According to r2SCAN, Na3Sr2PdO6 (C2/m) has a principal component of the electric field gradient at the strontium site of 7.11 ×10²¹ V/m², a Sr quadrupolar asymmetry parameter ηQ of 0.44, an absolute value of eQV_zz/h at the strontium nucleus of 52.5 MHz and a highest Sr NQR frequency of 8.61 MHz.

At the r2SCAN level, KTlBeF6 (P21/m) shows a principal component of the electric field gradient at the potassium site of 0.66 ×10²¹ V/m², a K quadrupolar asymmetry parameter ηQ of 0.88, an absolute value of eQV_zz/h at the potassium nucleus of 0.964 MHz, a highest K NQR frequency of 0.540 MHz, a principal component of the electric field gradient at the thallium site of 9.32 ×10²¹ V/m² and a Tl quadrupolar asymmetry parameter ηQ of 0.77.

According to r2SCAN, Tb4RhIn (F-43m) has a principal component of the electric field gradient at the rhodium site of 10.6 ×10²¹ V/m², a Rh quadrupolar asymmetry parameter ηQ of 0.00, a principal component of the electric field gradient at the indium site of 10.2 ×10²¹ V/m², an In quadrupolar asymmetry parameter ηQ of 0.00, an absolute value of eQV_zz/h at the indium nucleus of 190 MHz and a highest In NQR frequency of 31.6 MHz.

At the r2SCAN level, Sc4AsP2Se (P2/m) shows a principal component of the electric field gradient at the arsenic site of 0.35 ×10²¹ V/m², an As quadrupolar asymmetry parameter ηQ of 0.54, an absolute value of eQV_zz/h at the arsenic nucleus of 2.61 MHz, a highest As NQR frequency of 1.37 MHz, a principal component of the electric field gradient at the selenium site of -1.11 ×10²¹ V/m² and a Se quadrupolar asymmetry parameter ηQ of 0.76.

According to r²SCAN+U, olivine MnFeSiO4 has a principal component of the electric field gradient at the manganese site of 3.07 ×10²¹ V/m², a Mn quadrupolar asymmetry parameter ηQ of 0.77, an absolute value of eQV_zz/h at the manganese nucleus of 24.5 MHz, a highest Mn NQR frequency of 6.72 MHz, a principal component of the electric field gradient at the iron site of 19.1 ×10²¹ V/m² and a Fe quadrupolar asymmetry parameter ηQ of 0.25.

According to r2SCAN, Cs2CuAuH6 (I4/mmm) has a principal component of the electric field gradient at the cesium site of -1.11 ×10²¹ V/m², a Cs quadrupolar asymmetry parameter ηQ of 0.00, an absolute value of eQV_zz/h at the cesium nucleus of 0.092 MHz, a highest Cs NQR frequency of 0.020 MHz, a principal component of the electric field gradient at the copper site of -16.6 ×10²¹ V/m² and a Cu quadrupolar asymmetry parameter ηQ of 0.00.

According to r²SCAN+rVV10, Li2PbPdCl8 (P-1) has a principal component of the electric field gradient at the lithium site of 0.092 ×10²¹ V/m², a Li quadrupolar asymmetry parameter ηQ of 0.98, an absolute value of eQV_zz/h at the lithium nucleus of 0.089 MHz, a highest Li NQR frequency of 0.051 MHz, a principal component of the electric field gradient at the lead site of 26.6 ×10²¹ V/m² and a Pb quadrupolar asymmetry parameter ηQ of 0.67.

According to r²SCAN+U, Ag2CuNpO6 (C2/m) has a principal component of the electric field gradient at the silver site of -7.35 ×10²¹ V/m², an Ag quadrupolar asymmetry parameter ηQ of 0.70, a principal component of the electric field gradient at the copper site of -8.83 ×10²¹ V/m², a Cu quadrupolar asymmetry parameter ηQ of 0.06, an absolute value of eQV_zz/h at the copper nucleus of 47.0 MHz and a highest Cu NQR frequency of 23.5 MHz.

According to r2SCAN, Sr6MgTe8O22 (P1) has a principal component of the electric field gradient at the magnesium site of 1.85 ×10²¹ V/m², a Mg quadrupolar asymmetry parameter ηQ of 0.21, an absolute value of eQV_zz/h at the magnesium nucleus of 8.90 MHz and a highest Mg NQR frequency of 2.64 MHz.

According to r2SCAN, Ca2InF7 (P21/c) has a principal component of the electric field gradient at the indium site of -4.15 ×10²¹ V/m², an In quadrupolar asymmetry parameter ηQ of 0.50, an absolute value of eQV_zz/h at the indium nucleus of 77.5 MHz and a highest In NQR frequency of 12.6 MHz.

At the r2SCAN level, Y3NiIn3Sn2 (P-62m) shows a principal component of the electric field gradient at the yttrium site of -0.45 ×10²¹ V/m², an Y quadrupolar asymmetry parameter ηQ of 0.62, a principal component of the electric field gradient at the nickel site of 0.84 ×10²¹ V/m², a Ni quadrupolar asymmetry parameter ηQ of 0.11, an absolute value of eQV_zz/h at the nickel nucleus of 3.27 MHz and a highest Ni NQR frequency of 1.64 MHz.

According to r2SCAN, CaLaAgF6 (P3) has a principal component of the electric field gradient at the lanthanum site of -1.80 ×10²¹ V/m², a La quadrupolar asymmetry parameter ηQ of 0.00, an absolute value of eQV_zz/h at the lanthanum nucleus of 8.95 MHz and a highest La NQR frequency of 1.92 MHz.

At the r2SCAN level, TiTaAl6 (P4/mmm) shows a principal component of the electric field gradient at the titanium site of -2.48 ×10²¹ V/m², a Ti quadrupolar asymmetry parameter ηQ of 0.00, an absolute value of eQV_zz/h at the titanium nucleus of 14.8 MHz, a highest Ti NQR frequency of 3.18 MHz, a principal component of the electric field gradient at the tantalum site of -21.1 ×10²¹ V/m² and a Ta quadrupolar asymmetry parameter ηQ of 0.00.

At the r2SCAN level, La2Ag2In (Cmmm) shows a principal component of the electric field gradient at the indium site of 12.3 ×10²¹ V/m², an In quadrupolar asymmetry parameter ηQ of 0.62, an absolute value of eQV_zz/h at the indium nucleus of 229 MHz and a highest In NQR frequency of 37.0 MHz.

According to r2SCAN, BaZnSi (P6_3/mmc) has a principal component of the electric field gradient at the barium site of -7.11 ×10²¹ V/m², a Ba quadrupolar asymmetry parameter ηQ of 0.00, an absolute value of eQV_zz/h at the barium nucleus of 40.6 MHz, a highest Ba NQR frequency of 20.3 MHz, a principal component of the electric field gradient at the zinc site of 11.4 ×10²¹ V/m² and a Zn quadrupolar asymmetry parameter ηQ of 0.00.

According to r²SCAN+rVV10, C18H16Cl2N2O10 (P-1) has a principal component of the electric field gradient at the nitrogen site of -2.33 ×10²¹ V/m², a N quadrupolar asymmetry parameter ηQ of 0.02, an absolute value of eQV_zz/h at the nitrogen nucleus of 1.15 MHz, a highest N NQR frequency of 0.869 MHz, a principal component of the electric field gradient at the chlorine site of 36.7 ×10²¹ V/m² and a Cl quadrupolar asymmetry parameter ηQ of 0.20.

According to r2SCAN, La8CuAu2 (C2/m) has a principal component of the electric field gradient at the copper site of 1.70 ×10²¹ V/m², a Cu quadrupolar asymmetry parameter ηQ of 0.30, an absolute value of eQV_zz/h at the copper nucleus of 9.06 MHz and a highest Cu NQR frequency of 4.60 MHz.

At the r²SCAN+rVV10 level, La4GaBiN (Cmcm) shows a principal component of the electric field gradient at the gallium site of -3.61 ×10²¹ V/m², a Ga quadrupolar asymmetry parameter ηQ of 0.21, an absolute value of eQV_zz/h at the gallium nucleus of 14.9 MHz, a highest Ga NQR frequency of 7.51 MHz, a principal component of the electric field gradient at the bismuth site of 14.4 ×10²¹ V/m² and a Bi quadrupolar asymmetry parameter ηQ of 0.68.

According to r2SCAN, MnPt6Cu (P4/mmm) has a principal component of the electric field gradient at the manganese site of -0.33 ×10²¹ V/m², a Mn quadrupolar asymmetry parameter ηQ of 0.00, an absolute value of eQV_zz/h at the manganese nucleus of 2.65 MHz, a highest Mn NQR frequency of 0.794 MHz, a principal component of the electric field gradient at the copper site of 0.39 ×10²¹ V/m² and a Cu quadrupolar asymmetry parameter ηQ of 0.00.

At the r²SCAN+U level, Yb2Mn2O7 (Fd-3m) shows a principal component of the electric field gradient at the manganese site of 2.86 ×10²¹ V/m², a Mn quadrupolar asymmetry parameter ηQ of 0.00, an absolute value of eQV_zz/h at the manganese nucleus of 22.8 MHz and a highest Mn NQR frequency of 6.84 MHz.

According to r²SCAN+rVV10, Cs3Er3US8 (R-3m) has a principal component of the electric field gradient at the cesium site of -15.6 ×10²¹ V/m², a Cs quadrupolar asymmetry parameter ηQ of 0.51, an absolute value of eQV_zz/h at the cesium nucleus of 1.29 MHz and a highest Cs NQR frequency of 0.270 MHz.

According to r2SCAN, ZnGa3As4 (I-42m) has a principal component of the electric field gradient at the zinc site of -0.15 ×10²¹ V/m², a Zn quadrupolar asymmetry parameter ηQ of 0.00, an absolute value of eQV_zz/h at the zinc nucleus of 0.431 MHz, a highest Zn NQR frequency of 0.129 MHz, a principal component of the electric field gradient at the arsenic site of -5.33 ×10²¹ V/m² and an As quadrupolar asymmetry parameter ηQ of 0.07.

According to r²SCAN+rVV10, Rb6MnS4 (P63mc) has a principal component of the electric field gradient at the manganese site of 0.25 ×10²¹ V/m², a Mn quadrupolar asymmetry parameter ηQ of 0.02, an absolute value of eQV_zz/h at the manganese nucleus of 1.96 MHz and a highest Mn NQR frequency of 0.589 MHz.

At the r2SCAN level, Sc4ZrRh (C2/m) shows a principal component of the electric field gradient at the zirconium site of 5.46 ×10²¹ V/m², a Zr quadrupolar asymmetry parameter ηQ of 0.59, an absolute value of eQV_zz/h at the zirconium nucleus of 23.2 MHz, a highest Zr NQR frequency of 6.57 MHz, a principal component of the electric field gradient at the rhodium site of -9.31 ×10²¹ V/m² and a Rh quadrupolar asymmetry parameter ηQ of 0.16.